Calculated properties

With PBE0-D3(BJ)//ωB97X-D3(BJ), we obtain for the gas-phase oxidative addition Mo(CH2CHCHCH2)2 + H2 → MoH2(CH2CHCHCH2)2 (remark: the same calculation in ωB97M-V missed its lab check on transition metals' reaction enthalpies) an enthalpy of reaction at 298 K of -107.0 kJ/mol.

Calculations on SiF3I + HI → SiF2I2 + HF (gas-phase protonolysis) with CCSD(T)//ωB97X-D3(BJ) yield an enthalpy of reaction at 298 K of 78.3 kJ/mol.

With PW6B95-D3(BJ)//ωB97X-D3(BJ), we obtain for gas-phase ligand exchange between Ti(CH3)Cl3 and SiCl4 to form TiCl4 and SiCl3CH3 (remark: not checked against measurements) an enthalpy of reaction at 298 K of -86.5 kJ/mol.

Calculations on the gas-phase reaction CH2CCHNH2 → CH2CCNH + H2 with ωB97M-V//PBE0-D3(BJ) (remark: not checked against measurements) yield a reaction enthalpy at 298 K of 144.5 kJ/mol.

With PW6B95-D3(BJ)//ωB97X-D3(BJ), we obtain for the gas-phase ligand exchange Ti(CH3)CpCl2 + Al(CH3)3 → Ti(CH3)2CpCl + Al(CH3)2Cl (remark: not checked against measurements) an enthalpy of reaction at 298 K of 16.2 kJ/mol.

With r2SCAN-D4//ωB97X-D3(BJ), we obtain for the gas-phase protolysis Hf(N(CH3)2)3Cp + CH3OH → Hf(N(CH3)2)2(CH3O)Cp + HN(CH3)2 (remark: the same calculation in ωB97M-V missed its lab check on transition metals' reaction enthalpies) an enthalpy of reaction at 298 K of -73.7 kJ/mol.

Calculations on gas-phase ligand exchange between MoOCl3 and Al(C2H5)3 to form MoO(C2H5)Cl2 and Al(C2H5)2Cl with r2SCAN-D4//ωB97X-D3(BJ) (remark: not checked against measurements) yield an enthalpy of reaction at 298 K of -94.4 kJ/mol.

Calculations on the oxidative addition reaction Ir(Me-amd)(CO)2(g) + H2O(g) → IrH(Me-amd)(OH)(CO)2(g) (Me-amd: N,N'-dimethylacetamidinate) with r2SCAN-D4//ωB97X-D3(BJ) (remark: the same calculation in ωB97M-V missed its lab check on transition metals' reaction enthalpies) yield an enthalpy of reaction at 298 K of 6.3 kJ/mol.

With PBE0-D3(BJ)//ωB97X-D3(BJ), we obtain for the gas-phase ligand exchange ReF6 + AlCl3 → ReClF5 + AlCl2F (remark: not checked against measurements; strong spin-orbit coupling is left out) an enthalpy of reaction at 298 K of -16.1 kJ/mol.

With PBE0-D3(BJ)//ωB97X-D3(BJ), we obtain for the gas-phase oxidative addition of HBr to RhCl3 to form RhHBrCl3 (remark: the same calculation in ωB97M-V missed its lab check on transition metals' reaction enthalpies; a ground state's spin is unsure; a species has a lower, rearranged form) an enthalpy of reaction at 298 K of 5.3 kJ/mol.

With PW6B95-D3(BJ)//ωB97X-D3(BJ), we obtain for the gas-phase reaction CoCp2 + Si(OH)4 → Co(OSi(OH)3)Cp + CpH (second reactant: a molecular model of a silanol, in a model with no Si-H; surface modeled: silica) (remark: not checked against measurements; the new group bends back onto the metal, which a surface may not allow) an enthalpy of reaction at 298 K of 65.8 kJ/mol.

With CCSD(T)//ωB97X-D3(BJ), we obtain for the gas-phase ligand exchange InH2(CH3) + BH3 → InH3 + BH2CH3 (remark: not checked against measurements) an enthalpy of reaction at 298 K of -27.6 kJ/mol.

With PBE0-D3(BJ)//ωB97X-D3(BJ), we obtain for WCl2F4 + HCl → WCl3F3 + HF (gas-phase protonolysis) (remark: the same calculation in ωB97M-V missed its lab check on transition metals' reaction enthalpies) an enthalpy of reaction at 298 K of 29.7 kJ/mol.

With ωB97M-V//ωB97X-D3(BJ), we obtain for the formation of Ta(CH2)(CH3)2Cl2 and OH from Ta(CH3)3Cl2 and a free O atom via gas-phase abstraction (remark: this method missed its lab check on transition metals' reaction enthalpies) an enthalpy of reaction at 298 K of -22.9 kJ/mol, a Gibbs free energy of reaction at 100 °C and 1 bar of -37.7 kJ/mol, a Gibbs free energy of reaction at 200 °C and 1 bar of -41.9 kJ/mol, a Gibbs free energy of reaction at 300 °C and 1 bar of -46.2 kJ/mol and a Gibbs free energy of reaction at 400 °C and 1 bar of -50.6 kJ/mol.

Calculations on gas-phase ligand exchange between TaH2(CH3O)3 and BH3 to form TaH3(CH3O)2 and BH2OCH3 with ωB97M-V//ωB97X-D3(BJ) (remark: not checked against measurements) yield an enthalpy of reaction at 298 K of -16.7 kJ/mol, a Gibbs free energy of reaction at 100 °C and 1 bar of -24.5 kJ/mol, a Gibbs free energy of reaction at 200 °C and 1 bar of -26.7 kJ/mol, a Gibbs free energy of reaction at 300 °C and 1 bar of -28.7 kJ/mol and a Gibbs free energy of reaction at 400 °C and 1 bar of -30.8 kJ/mol.

Calculations on the gas-phase protolysis SiH(N(CH3)2)(OCH3)2 + CH3OH → Si(N(CH3)2)(OCH3)3 + H2 with PBE0-D3(BJ)//ωB97X-D3(BJ) yield an enthalpy of reaction at 298 K of -103.0 kJ/mol.

Calculations on TaClI4 + HCl → TaCl2I3 + HI (gas-phase protonolysis) with PW6B95-D3(BJ)//ωB97X-D3(BJ) (remark: the same calculation in ωB97M-V missed its lab check on transition metals' reaction enthalpies) yield an enthalpy of reaction at 298 K of -13.3 kJ/mol.

With r2SCAN-D4//ωB97X-D3(BJ), we obtain for the gas-phase reaction of (η5-C5H5)Ni(NO) with N2H4 to form Ni(NH2NH)(NO) and C5H6 (remark: the same calculation in ωB97M-V missed its lab check on transition metals' reaction enthalpies; spin-contaminated) an enthalpy of reaction at 298 K of 148.1 kJ/mol.

With ωB97M-V//ωB97X-D3(BJ), we obtain for WOCl4 + HBr → WOBrCl3 + HCl (gas-phase protonolysis) (remark: this method missed its lab check on transition metals' reaction enthalpies) an enthalpy of reaction at 298 K of 1.6 kJ/mol, a Gibbs free energy of reaction at 100 °C and 1 bar of -2.2 kJ/mol, a Gibbs free energy of reaction at 200 °C and 1 bar of -3.2 kJ/mol, a Gibbs free energy of reaction at 300 °C and 1 bar of -4.1 kJ/mol and a Gibbs free energy of reaction at 400 °C and 1 bar of -5.1 kJ/mol.

Calculations on WO(NH2)3Cl + NH3 → WO(NH2)4 + HCl (gas-phase protonolysis) with PBE0-D3(BJ)//ωB97X-D3(BJ) (remark: the same calculation in ωB97M-V missed its lab check on transition metals' reaction enthalpies) yield an enthalpy of reaction at 298 K of 98.4 kJ/mol.

With r2SCAN-D4//ωB97X-D3(BJ), we obtain for the gas-phase reaction Si(CH3)3(OCH3) + SiCl(OSiH3)3 → SiCl(CH3)3 + Si(OCH3)(OSiH3)3 (second reactant: a molecular model of a chloride; surface modeled: silica) (remark: not checked against measurements) an enthalpy of reaction at 298 K of -24.5 kJ/mol.

Calculations on the gas-phase protolysis Ru(MeCp)2 + HCOOH → Ru(HCOO)(MeCp) + MeCpH (MeCpH: 1-methylcyclopentadiene) with r2SCAN-D4//ωB97X-D3(BJ) (remark: the same calculation in ωB97M-V missed its lab check on transition metals' reaction enthalpies) yield an enthalpy of reaction at 298 K of 184.8 kJ/mol.

With PW6B95-D3(BJ)//ωB97X-D3(BJ), we obtain for the gas-phase oxidative addition of HI to MoBr4 to form MoHBr4I (remark: the same calculation in ωB97M-V missed its lab check on transition metals' reaction enthalpies; a species has a lower, rearranged form) an enthalpy of reaction at 298 K of 102.0 kJ/mol.

With r2SCAN-D4//ωB97X-D3(BJ), we obtain for the gas-phase ligand exchange Ti(C2H5)Cl3 + Zn(C2H5)2 → Ti(C2H5)2Cl2 + Zn(C2H5)Cl (remark: not checked against measurements) an enthalpy of reaction at 298 K of 13.8 kJ/mol.

With PBE0-D3(BJ)//ωB97X-D3(BJ), we obtain for TiCl2F2 + HF → TiClF3 + HCl (gas-phase protonolysis) (remark: the same calculation in ωB97M-V missed its lab check on transition metals' reaction enthalpies) an enthalpy of reaction at 298 K of -23.5 kJ/mol.

Calculations on W(NH2)3Cl2 + NH3 → W(NH2)4Cl + HCl (gas-phase protonolysis) with PBE0-D3(BJ)//ωB97X-D3(BJ) (remark: the same calculation in ωB97M-V missed its lab check on transition metals' reaction enthalpies; strong spin-orbit coupling is left out) yield an enthalpy of reaction at 298 K of 55.9 kJ/mol.

With ωB97M-V//ωB97X-D3(BJ), we obtain for the gas-phase oxidative addition Ir(hfac)(CO) + HCl → IrH(hfac)Cl(CO) (hfac: hexafluoroacetylacetonate) (remark: this method missed its lab check on transition metals' reaction enthalpies) an enthalpy of reaction at 298 K of -197.6 kJ/mol, a Gibbs free energy of reaction at 100 °C and 1 bar of -143.7 kJ/mol, a Gibbs free energy of reaction at 200 °C and 1 bar of -128.9 kJ/mol, a Gibbs free energy of reaction at 300 °C and 1 bar of -114.2 kJ/mol and a Gibbs free energy of reaction at 400 °C and 1 bar of -99.5 kJ/mol.

Calculations on the gas-phase oxidative addition of SiH2Cl2 to NiCl2 to form Ni(SiH2Cl)Cl3 with PBE0-D3(BJ)//ωB97X-D3(BJ) (remark: the same calculation in ωB97M-V missed its lab check on transition metals' reaction enthalpies; a species has a lower, rearranged form; an atom bridges the metal and another atom in the product; a species is a high-lying quintet, not what would really form) yield an enthalpy of reaction at 298 K of 291.8 kJ/mol.

Calculations on the gas-phase ligand exchange AlH(CH3CH(CH3)O)(CH3) + SiH4 → AlH2(CH3CH(CH3)O) + SiH3CH3 with PW6B95-D3(BJ)//ωB97X-D3(BJ) (remark: not checked against measurements) yield an enthalpy of reaction at 298 K of 6.9 kJ/mol.

With ωB97M-V//ωB97X-D3(BJ), we obtain for MoO2(NH2)Br + NH3 → MoO2(NH2)2 + HBr (gas-phase protonolysis) (remark: this method missed its lab check on transition metals' reaction enthalpies) an enthalpy of reaction at 298 K of 61.9 kJ/mol, a Gibbs free energy of reaction at 100 °C and 1 bar of 63.9 kJ/mol, a Gibbs free energy of reaction at 200 °C and 1 bar of 64.1 kJ/mol, a Gibbs free energy of reaction at 300 °C and 1 bar of 64.0 kJ/mol and a Gibbs free energy of reaction at 400 °C and 1 bar of 63.7 kJ/mol.

Calculations on the gas-phase reaction CH2CCHCHCHCCH → CH2CCCHCHCCH + H with PBE0-D3(BJ) (remark: not checked against measurements) yield a reaction enthalpy at 298 K of 338.1 kJ/mol and a reaction entropy ΔS at T = 298 K and p = 1 bar of 121 J/(mol K).

With PW6B95-D3(BJ)//ωB97X-D3(BJ), we obtain for the gas-phase abstraction Rh(EtCp)(chd) + OH → Rh(cyclo[C(CHCH3)CHCHCHCH])(chd) + H2O (chd: 1,3-cyclohexadiene) (remark: the same calculation in ωB97M-V missed its lab check on transition metals' reaction enthalpies) an enthalpy of reaction at 298 K of -124.5 kJ/mol.